Simulation summary

At the DFT-HSE06 level, PrFeOS₂ (space group No. 57) (remark: 4f levels left out) shows a calculated E_gap of 1.82 eV.

At the DFT-r2SCAN level, Ca₂ScTaO₆ (space group No. 11) shows an ε_inf of 4.31, a frequency of the softest optical mode at the Brillouin-zone center of 85 1/cm, a maximum phonon frequency ω_max at Γ (with NAC) of 828 1/cm, a mean polar phonon frequency of 116 1/cm and a lowest principal value of static ε_r of 25.6.

According to r2SCAN+U, tungsten pentoxide (W₂O₅) (space group No. 32) (temperature: 300) has a Γ_4ph/Γ_total of heat-carrying phonons at 300 K (r2SCAN+U, BTE) of 4.8 % and a Λ_50 (r2SCAN+U phonon BTE, 300 K) of 45.4 nm.

At the DFT-r2SCAN level, Na₄NbO₄ (space group No. 121) shows a polarised reflectance contrast ΔR at 633 nm of 13 points, an average interband ε_2 from 800 to 2500 nm of 3.0, an average 700–1350 nm optical absorption per particle volume for a small spherical nanoparticle in water of 30.4 μm² per μm³ and an average 400–700 nm optical absorption per particle volume for a small spherical nanoparticle in water of 11.4 μm² per μm³.

According to r2SCAN+U, SrPbCu₄O₄ (space group No. 2) has a volume of 15.1 Å3/atom.

According to Boltzmann equation in PET-MAD, on a structure that the potential relaxed and DFT didn't, Ag7Mg3Co7Pt3Au6O26 (space group R3) (temperature: 300, grain: 50) has a proportion of heat-carrying phonon scattering due to 4-phonon interactions at 300 K (Peierls-Boltzmann equation, machine-learning force field) of 8.8 %, a MFP below which phonons contribute 50% of κ_lat at 300 K (ML potential, BTE) of 107.2 nm, a lattice thermal conductivity along the a axis at 300 K from the Boltzmann transport equation with a machine learning interatomic potential of 9.62 W/(m K), a MLIP-BTE κ_l ∥ b at 300 K of 9.62 W/(m K), a phonon thermal conductivity along the c axis at 300 K from the BTE with an ML potential of 13.10 W/(m K) and a κ_l,avg (grain size 50 nm, 300 K, MLIP-BTE) of 4.18 W/(m K).

According to DFT-r2SCAN, Si₄₁C₃₉ (space group No. 81) has a volume of 10.5 Å3/atom.

At the DFT-r2SCAN level, delta-NiIn (space group Pm-3m) shows a volume of 15.1 Å3/atom.

According to DFT-r2SCAN, PrFeO₄ (space group No. 15) (remark: 4f moments left out) has a net spin moment of 0.00 μB/atom.

According to DFT-r2SCAN, the (10-10) InGaTeO₆ surface (space group No. 149) has an E_surf of 1.37 J m-2.

According to r2SCAN with independent particles and HSE06's gap, at long wavelengths, LaZn2NbN4 (space group P3121) has a static birefringence Δn (IPA) of 0.011 and a long-wavelength refractive index (IPA) of 2.61.

According to DFT-r2SCAN, the (100) surface of CdZnAs4 (space group P21/c) has an E_surf of 0.36 J m-2.

According to DFT-HSE06, Fe2OsTe6 (space group P-31m) has a calculated E_gap of 0.49 eV.

According to DFT-HSE06, CdZn₂Ge₃As₂P₄ (space group No. 122) has a calculated E_gap of 1.58 eV.

According to DFT-r2SCAN, V3BN (space group Pnma) has a relative width of the superconducting gap distribution on the Fermi surface in r2SCAN, with any spin-orbit coupling correction of 41 %, a clean-limit λ_L (r2SCAN, SOC-corrected where applicable) of 96 nm, a r2SCAN superconducting coherence length in the clean limit, including any spin-orbit correction of 43 nm, a λ⟨ω²⟩ (r2SCAN, with any SOC correction) of 857 meV² and a logarithmic average phonon frequency ω_log of 32.1 meV.

At the Boltzmann equation in PET-MAD, on a structure that the potential relaxed and DFT didn't level, CaHf₂CoNiBi₃ (space group No. 156) (temperature: 300) shows an orientationally averaged κ_ph at T = 300 K from the BTE with MLIP force constants of 4.17 W/(m K), a MLIP-BTE lattice thermal conductivity κ_L in the best-conducting direction at 300 K of 4.86 W/(m K), a LTC in the most thermally resistive direction at 300 K from the phonon Boltzmann equation with MLIP force constants of 2.79 W/(m K), a lattice thermal conductivity anisotropy ratio κ_max/κ_min at 300 K (BTE, machine-learned potential) of 1.74, a Tr(κ_L)/3 of the isotope-pure crystal at 300 K from the phonon Boltzmann equation with an ML interatomic potential of 4.20 W/(m K) and an average fractional linewidth Γ/ω at T = 300 K from the phonon BTE with an ML potential of 0.90 %.